{"compound": "AlBAsSb", "space_group": "R3m", "method": "DFT-HSE06", "calculated band-gap energy [eV]": 1.36}
{"compound": "stannite-type CuZn2InSe4", "system": "neutral point defect V_{Zn}, 32-atom supercell, elemental reference states", "method": "DFT-PBE", "remark": "doubtful: it includes the strain energy of another functional's geometry", "E_form [eV]": 1.85}
{"compound": "FeNiS2", "system": "sheet", "method": "DFT (LDA)", "remark": "doubtful: it includes the strain energy of another functional's geometry", "alloy formation energy referenced to the corresponding FeS and NiS sheets [meV per atom]": 19.02}
{"compound": "Al3 Ga1 In2 P6", "space_group": "Cm", "method": "GFN1-xTB (tight binding)", "atomic volume [A^3/atom]": 23.0}
{"compound": "beta-plumbous fluoride (111)", "system": "13.8 Å slab", "method": "HSE06@PBE", "IP [eV]": 7.86}
{"compound": "S6 Ta1 Te2 W3", "space_group": "P3m1", "method": "DFT-r2SCAN", "remark": "doubtful", "density of states within about 0.4 eV of the Fermi energy [states/eV per atom]": 0.255}
{"compound": "antifluorite dilithium selenide (111)", "system": "10.3 Å slab", "method": "DFT-r2SCAN", "surface energy γ [J m-2]": 0.34}
{"compound": "TiTaAlC", "space_group": "P-3m1", "system": "Si substituting for Al, 1 in 8", "method": "PET-OMat-S (machine-learned potential)", "energy of substitution [eV]": -0.06}
{"compound": "CsRbSiBrI5", "space_group": "Imm2", "system": "(010) surface, 4.0 Å film", "method": "HSE06@PBE", "calculated band-gap energy [eV]": 1.85}
{"compound": "Ba2 Ca1 Nb4 O12 Pb1", "space_group": "I4/mmm", "method": "DFT-PBEsol", "polycrystalline transverse sound velocity [km s⁻¹]": 3.236, "Debye characteristic temperature from elastic data [K]": 457.3}
{"compound": "Mn1 O4 V1", "space_group": "Cmmm", "system": "point defect Sn_{Mn}, substitution level 1/4", "method": "DFT (LDA)", "cell parameter a [Å]": 6.301, "b-axis lattice constant [Å]": 6.372, "c-axis length [Å]": 2.813, "⟨d⟩ from the doped site to its 6 NNs [Å]": 2.028, "lattice volume change on a per-atom basis [%]": 3.867}
{"compound": "Bi1 Ca4 O1 P1", "space_group": "I4mm", "system": "neutral point defect P_{i}, 35-atom supercell, elemental reference states", "method": "DFT-PBE", "E_form [eV]": 0.91}
{"compound": "Hf1 O8 Ta2 W1", "space_group": "P-1", "method": "optB88-vdW", "formation energy per atom [eV/atom]": -2.89}
{"compound": "CoPtCu", "space_group": "P3m1", "method": "DFT-PBEsol", "density of states within about 0.2 eV of the Fermi energy [states/eV per atom]": 0.938, "⟨vF⟩ [10⁵ m/s]": 3.645, "DOS spin polarization near EF [%]": -63.24, "largest local spin magnetic moment μ_spin [μ_B]": 1.744}
{"compound": "TiAl (titanium monoaluminide)", "space_group": "P-6m2", "method": "DFT-PBE", "density of states within about 0.2 eV of the Fermi energy [states/eV per atom]": 1.224, "⟨vF⟩ [10⁵ m/s]": 2.964}
{"compound": "ordered CdS0.8Se0.2 (11-20)", "space_group": "R3m", "system": "6.3 Å slab", "method": "DFT-PBE", "surface energy γ [J m-2]": 0.35}